First-principles data

At the r2SCAN+rVV10 level, SiH(NMe2)3 adsorbed on α-quartz SiO2(0001) with 9.7 geminal silanols per nm² (coverage 0.70 per nm², intact) (remark: this method missed its lab check) shows an adsorption energy (negative if bound) of -0.80 eV. At the r2SCAN+rVV10 level, polar orthorhombic ZrO2 (space group Pca2₁) ((001) film at -3% biaxial strain, uniform polarization reversal with the polar and spacer layers swapping roles) shows a volume per cation site (at the transition state) of 32.57 Å³ and a calculated band gap (at the transition state) of 4.6 eV. At the TASK on r2SCAN geometries level, the APB on (110) in cubic aluminium arsenide in F-43m, no. 216 (after sliding sideways from the ideal structure, repeated every 30 Å) (remark: not checked against measurements) shows a calculated band gap narrowing of 0.763 eV, a valence band edge relative to the perfect crystal's of 0.653 eV and a conduction band edge relative to the perfect crystal's of -0.110 eV. According to r2SCAN + Boltzmann transport with a constant relaxation time, monoclinic intermetallic LaNiGa in P2_1/c, no. 14 (r2SCAN structure, axes a < b < c) (remark: this method missed its lab check on Hall coefficients for a constant mean free path) has an ordinary weak-field Hall coefficient at 295 K (negative if electron-like) (averaged over directions) of 0.637 ×10⁻¹⁰ m³/C. According to rev-vdW-DF2, the sublimation Al2(C5H10N)2H4(s) → Al2(C5H10N)2H4(g) (C5H10N has SMILES C1CC[N-]CC1) (molecular crystal, space group P21/c, 2 formula units per primitive cell) (remark: this method missed its lab check on differences between like compounds; this functional's sublimation energies depend on the pseudopotentials) has a static sublimation energy (no vibrations) of 109.3 kJ/mol, a sublimation enthalpy at 298 K of 104.6 kJ/mol, an energy to separate the crystal into unrelaxed molecules of 110.5 kJ/mol and an energy change of a free molecule on relaxing from its shape in the crystal of -1.2 kJ/mol. At the HSE06 on r2SCAN+rVV10 geometries level, the (21-30) 180° domain wall in wurtzite Al0.500Sc0.500N (an IDB* with a kink every 2½ cells, whose step moves those kinks, one random arrangement of 216 sites) (remark: not checked against measurements) shows a wall energy of 157 mJ/m². According to r²SCAN, an O atom (bonded to 2 Ga and 1 Zn; 3.64 Å from the defect) at an O vacancy (charge +2; the missing O was bonded to 1 In and 2 Ga; nearest metals Ga at 2.1 Å, In at 2.2 Å, Ga at 2.4 Å, Zn at 3.0 Å and Ga at 3.0 Å) in amorphous phase of InGaZnO4 (270 K/ps quench) (remark: not checked against measurements; a learned potential made the glass; includes a lasting rearrangement of the glass; without the cell's charged background, about 0.2 eV higher per unit of positive charge; with the core hole its sign may differ) has an initial-state O 1s binding-energy shift (relative to its element's mean in the defect-free film) of 0.30 eV and an initial-state O 1s binding-energy shift (relative to the same atom without the defect) of 0.08 eV. According to PW6B95-D3(BJ)//ωB97X-D3(BJ), gas-phase HI oxidative addition at the iridium center of [Ir(acac)(CO)] affording [IrH(acac)I(CO)] (acac: acetylacetonate) (remark: the same calculation in ωB97M-V missed its lab check on transition metals' reaction enthalpies) has a reaction enthalpy at 298 K of -230.7 kJ/mol. According to GGA-PBEsol, N in an interstitial site at the mixed dislocation with b = (1/2)⟨111⟩ and a 71° angle between line and Burgers vector in cubic wolfram in Im-3m, no. 229 (Burgers vector 1/2⟨111⟩, line along ⟨111⟩, glide plane (110), one defect per 8.2 Å of line) (remark: the same calculation in r2SCAN missed its lab check) has a binding energy to the dislocation (positive if they attract) of 2.10 eV. According to rev-vdW-DF2, Co/Si-terminated CoSi(100) with adsorbed CHCHCHC (remark: this method missed its lab check) has a formation energy (against CH4(g) and H2(g)) of 4.35 eV. At the GGA-PBEsol level, wurtzite AlN doped with 33.3% Sc on the cation sites, with the dopants aligned in continuous columns along the c axis (stress-free, Al32Sc16N48 cell, single domain) shows a piezoelectric constant e33 of 2.53 C/m², a piezoelectric constant e31 of -0.76 C/m², a piezoelectric constant e15 of -0.27 C/m² and a piezoelectric constant e31,f of a clamped film of -2.39 C/m². At the transition-state theory on r2SCAN+rVV10 level, MoCl5 adsorbed on a full inhibitor layer of 1,2,4-triazole (bound by triazole → C2H3N3*; 2.6 per nm²), less one molecule per cell, on pristine Mo(110) (1.54 nm² cell, gas at 10 Pa) (remark: not checked against measurements; with estimated vibrations) shows a log10 of the equilibrium fractional coverage by the intact molecule, ignoring reactions (400 °C) of 0.0. According to B2GP-PLYP-D3(BJ)//ωB97X-D3(BJ), gaseous Ge(NH2)3 (name: triamidogermanium) (remark: not checked against measurements) has a vertical ionization energy of 7.19 eV, an adiabatic ionization energy of 6.01 eV, a vertical electron affinity of 0.78 eV, an adiabatic electron affinity of 1.47 eV and an anion vertical detachment energy of 2.02 eV. According to r²SCAN, an In atom (bonded to 6 O at 2.10 to 2.38 Å) in amorphous indium gallium zinc oxide with an atomic ratio of In:Ga:Zn = 3:1:2 (defect-free, quenched sample 4) (remark: such values missed their lab check, which had only other elements; a learned potential made the glass) has a quadrupole coupling C_Q of ¹¹⁵In of -246 MHz and a field-gradient asymmetry η of 0.66. According to transition-state theory on r2SCAN+rVV10, pentakis(dimethylamido)tantalum adsorbed on amorphous HfO2 with 6.7 OH per 100 Å² of surface (1.19 nm² cell) (remark: not checked against measurements; a lower, reacted state exists; one patch of a glass that a learned potential made) has a Arrhenius activation energy of molecular desorption (250 °C) of 1.28 eV, a log10 of the prefactor of molecular desorption in s⁻¹ (250 °C) of 20.2, a log10 of the rate constant of molecular desorption in s⁻¹ (150 °C) of 5.0, a log10 of the rate constant of molecular desorption in s⁻¹ (250 °C) of 7.9, a log10 of the rate constant of molecular desorption in s⁻¹ (350 °C) of 9.8 and a log10 of the rate constant of molecular desorption in s⁻¹ (450 °C) of 11.2. According to optB88-vdW//rev-vdW-DF2, CCHCHCHCC adsorbed on Ir(211) (remark: the same calculation in rev-vdW-DF2 missed its lab check) has a formation energy (against CH4(g) and H2(g)) of 6.03 eV.